With r²SCAN, we obtain for X2 phase Y₂SiO₅ (under biaxial strain of +1.5% in the (010) plane, other dimensions fixed) (remark: doubtful) a m_h* (harmonic average over directions) of 1.977 m0.
Calculations on Ba3Be3As2PH3 (R3) (+2.4% biaxial strain in the (10-10) plane) with r²SCAN (remark: doubtful: two programs disagree under PBEsol) yield a m_h* (harmonic average over directions) of 0.724 m0 and a strain energy E_s of 7.581 meV/atom.
Calculations on AsH₄Br (No. 129) with LDA yield a m_h* (harmonic average over directions) of 1.242 m0.
Calculations on LiCdSeH (R-3m) (on the lattice of LiZnSeH) with r²SCAN yield a m_h* (harmonic average over directions) of 0.635 m0.
With vdW-DF-cx, we obtain for MgCN₂ (No. 166) ([0001] axis strained uniaxially by -2%) a m_h* (harmonic average over directions) of 1.206 m0, a strain energy E_s of 4.721 meV/atom and a uniaxial stress (tension positive) of -6.711 GPa.
Calculations on CS₂ (No. 136) with LDA (remark: doubtful) yield a m_h* (harmonic average over directions) of 0.922 m0.
Calculations on KRhSe₂ (No. 166) (+2% [0001] uniaxial strain, lateral dimensions fixed) with PBEsol yield a m_h* (harmonic average over directions) of 1.172 m0, a strain energy E_s of 1.647 meV/atom and a uniaxial stress (tension positive) of 1.293 GPa.
Calculations on Cd2ZnSSe2 (Cmc21) (-1.2% uniaxial strain along [100]) with r²SCAN yield a m_h* (harmonic average over directions) of 0.328 m0, a strain energy E_s of 0.735 meV/atom and a uniaxial stress (tension positive) of -0.693 GPa.
Calculations on BSb (No. 136) with PBEsol yield a m_h* (harmonic average over directions) of 0.280 m0.
With mTASK, we obtain for Bi₂SiN₂O₂ (No. 164) (at the lattice parameters of Bi₂CN₂O₂) a m_h* (harmonic average over directions) of 1.048 m0 and a median optical excitation energy of 6.221 eV.
With GLLB-SC, we obtain for NaNbWO6 (P-421m) (+1% biaxial strain in the (001) plane) a m_h* (harmonic average over directions) of 4.568 m0.
Calculations on Ti3SnO8 (P2) with PBEsol yield a m_h* (harmonic average over directions) of 1.720 m0.
Calculations on C2H8N4O3 (P21/c) (at 0.5 GPa) with r²SCAN+D3(BJ) (remark: doubtful) yield a m_h* (harmonic average over directions) of 4.040 m0.
Calculations on PbTaNO₂ (No. 99) with WC yield a m_h* (harmonic average over directions) of 0.322 m0.
With r²SCAN+D3(BJ), we obtain for SiO₂ (No. 4) (under +1.5% shear between [100] and [010]) a m_h* (harmonic average over directions) of 2.581 m0, a strain energy E_s of 0.310 meV/atom and a τ of 0.410 GPa.
With OFR2, we obtain for CO2-III (Cmce) a m_h* (harmonic average over directions) of 3.229 m0.